Task: estimate the r2SCAN result for NiMnO<sub>2</sub>(OH)<sub>2</sub> [#14].
Answer: incompressibility 184 GPa

Q: What does r2SCAN give for Be3ZrS4 [P3m1]?
A: The incompressibility is 104 GPa.

Task: estimate the r²SCAN+rVV10 result for KCuSe [P63/mmc].
Answer: incompressibility 43 GPa

Q: What does r2SCAN give for full-Heusler Ni<sub>2</sub>HfSn [#225]?
A: The incompressibility is 170 GPa.

Q: What does r2SCAN give for MnCuGe [#62]?
A: The incompressibility is 99 GPa.

Q: What does r²SCAN+rVV10 give for NbIrSi [#216]?
A: The incompressibility is 222 GPa.

Task: estimate the r2SCAN result for Mg<sub>2</sub>RhB<sub>2</sub> [#65].
Answer: incompressibility 133 GPa

Q: What does r2SCAN give for Ta6SnGe [Pm-3] (no spin)?
A: The incompressibility is 196 GPa.

Q: What does r²SCAN+rVV10 give for SrZnB<sub>4</sub> [#65]?
A: The incompressibility is 136 GPa.

Q: What does r²SCAN+rVV10 give for Cs<sub>2</sub>MgGeF<sub>6</sub> [#225]?
A: The incompressibility is 69 GPa.

Q: What does r²SCAN+rVV10 give for Si<sub>2</sub>NF<sub>5</sub> [#4]?
A: The incompressibility is 26 GPa.

Task: estimate the r2SCAN result for Ta<sub>3</sub>B [#63].
Answer: incompressibility 236 GPa

Q: What does r2SCAN give for Be<sub>3</sub>B<sub>2</sub>O<sub>6</sub> [#146]?
A: The incompressibility is 209 GPa.

Q: What does PBE give for LuCo<sub>3</sub>B<sub>2</sub> [#191]?
A: The incompressibility is 216 GPa.

Task: estimate the r2SCAN result for AgCrS<sub>2</sub> (silver chromium disulfide) [#160].
Answer: incompressibility 84 GPa

Task: estimate the r²SCAN+rVV10 result for Sr2Pb [Pnma].
Answer: incompressibility 26 GPa

Q: What does PBE give for cubic zirconium(IV) carbide?
A: The incompressibility is 223 GPa.
When it is measured, the bulk modulus is 214.2 GPa (NaCl type (B1), 298 K, porous sample, density 6.118 g/cm3).

Q: What does r2SCAN give for Eu4Cr2N5H3 [Pmmm]?
A: The incompressibility is 135 GPa.

Q: What does r²SCAN+rVV10 give for Li<sub>2</sub>CrTi<sub>2</sub>OF<sub>14</sub> [#88]?
A: The incompressibility is 25 GPa.

Q: What does r2SCAN give for Ag2LaLuS4 [Pc]?
A: The incompressibility is 50 GPa.

Task: estimate the r2SCAN result for NaRe<sub>2</sub>ON<sub>3</sub> [#6].
Answer: incompressibility 134 GPa

Task: estimate the r2SCAN result for YRh<sub>3</sub>Ga<sub>2</sub> [#164].
Answer: incompressibility 138 GPa

Q: What does r2SCAN give for ZrCoBi [F-43m]?
A: The incompressibility is 131 GPa.

Q: What does r²SCAN+rVV10 give for Na8Li25F33 [P-1]?
A: The incompressibility is 39 GPa.